Computed values

Hf2N2Se [P6_3/mmc] (ε_biax = +0.8% in the (0001) plane) was studied in r2SCAN meta-GGA, where its mh* (harmonic average over directions) equals 0.421 m₀, its E_strain equals 2.069 meV atom⁻¹ and its mean in-plane stress (negative in compression) equals 2.890 GPa. Within PET-OMat-S (machine-learned potential), Nb2AlN [P63/mmc] is found to have a C44 of 136.0 GPa, a ν (Hill average) of 0.310, a polycrystalline P-wave velocity of 6.612 km s⁻¹, a polycrystalline shear wave velocity of 3.467 km s⁻¹ and a Debye temperature from elastic wave velocities of 476.1 K. Within GFN1-xTB (tight binding), WMo3Se8 [P-6m2] (ε_biax = -3% in the (0001) plane) (remark: doubtful: it relaxed to a cell whose proportions differ from the given one's by over 8%) is found to have a me* of 0.79 m₀. Within HSE06 hybrid DFT, Ag3Mg2F7 [I4/mmm] (at 16 GPa) is found to have a calculated E_gap of 3.59 eV. Sn2CoNi9 [P4/mmm] was studied in r2SCAN meta-GGA, where its ΔHf equals -0.07 eV atom⁻¹. Hf2MnRu3 [R-3m] was studied in DFT (PBEsol), where its ΔHf equals -0.38 eV atom⁻¹. Within MACE-MPA-0+D3(BJ) (machine-learned potential), CH4N2Se [P-42_1m] (ε_biax = +3% in the (001) plane) is found to have a mean atomic volume of 14.1 Å³/atom. Lu2TaNbO8 [P-1] was studied in DFT (PBEsol), where its calculated direct gap Eg,dir equals 3.714 eV.